First-principles data

N–Nb pair (3-fold coordinated N) in 2-nm-thick HfO2 on top of 1.3-nm-thick SiO2 | HSE06 trap levels in a multiphonon trap-assisted tunnelling and Tsu-Esaki device model | decimal logarithm of the gate current per unit area in amperes per square centimetre: -2.72